{"compound": "WTaCSi", "space_group": "R3m, #160", "method": "PET-OMAD-S (machine-learned potential)", "remark": "doubtful: it relaxed to a cell whose proportions differ from the given one's by over 8%", "lowest ω_opt(Γ) (< 0 if imaginary) [cm-1]": 101.9}
{"compound": "AlSi2NbO8", "space_group": "I-4m2, #119", "method": "MACE-MPA-0+D3(BJ) (machine-learned potential)", "single-crystal elastic constant C44 [GPa]": 8.63, "Poisson's ratio (Hill)": 0.435}
{"compound": "α-Bi", "method": "r2SCAN", "remark": "doubtful", "density of states N(E) averaged over approximately E_F ± 0.4 eV [states/eV per atom]": 0.119}
{"compound": "LiCl", "space_group": "P63/mmc", "method": "PBE", "energy relative to the rock-salt phase [meV/atom]": 102.7}
{"compound": "LaLuAl2O6", "space_group": "P-3m1", "method": "r2SCAN", "heat of formation [eV atom⁻¹]": -3.50}
{"compound": "Bi2MnS4", "system": "atomically thin sheet", "method": "PBE+U", "calculated energy band gap [eV]": 1.19}
{"compound": "α-AlAsO4", "system": "(0001) in-plane biaxial strain of +3%", "method": "PBE", "out-of-plane strain normal to (0001) [%]": -1.353}
{"compound": "HgBiO2", "space_group": "P4mm", "method": "PBE", "density of states N(E) averaged over approximately E_F ± 0.2 eV [states/eV per atom]": 1.036, "mean Fermi velocity ⟨v_F⟩ [10⁵ m/s]": 1.371}
{"compound": "ReNbS4", "space_group": "P-6m2, #187", "method": "vdW-DF-cx", "density of states N(E) averaged over approximately E_F ± 0.2 eV [states/eV per atom]": 0.746, "spin polarization near E_F [%]": 3.99, "largest local magnetic moment (spin contribution) [μB]": 0.092}
{"compound": "IrCo2", "space_group": "I4/mmm, #139", "system": "under 2.5 GPa pressure", "method": "PW91", "magnetic moment [μB per atom]": 0.00}
{"compound": "TaZrHf2O8", "space_group": "Amm2, #38", "method": "PBEsol", "V/N [Å3/atom]": 10.8}
{"compound": "GdGa2AlO6", "space_group": "R3", "system": "-0.75% uniaxial strain along [0001]", "method": "MACE-MPA-0 (machine-learned potential)", "E_strain [meV/atom]": 0.378, "σ_uniaxial (tensile > 0) [GPa]": -1.523}
{"compound": "TaTiSi2", "space_group": "Pmmm, #47", "method": "PET-MAD-S 1.6 (machine-learned potential)", "heat of formation [eV atom⁻¹]": -0.37}
{"compound": "WSSe", "system": "atomically thin sheet", "method": "HSE06@PBE", "electron affinity (EA) [eV]": 3.28}
{"compound": "Sb2SeTe2", "system": "atomically thin sheet, ε_biax = -3% in plane", "method": "PBE+D3", "remark": "doubtful", "electron affinity (EA) [eV]": 4.28}
{"compound": "ordered SnS0.75Se1.25", "space_group": "Cm, #8", "system": "(100) in-plane biaxial strain of +1%", "method": "PBE+D3(BJ)", "V/N [Å3/atom]": 24.7}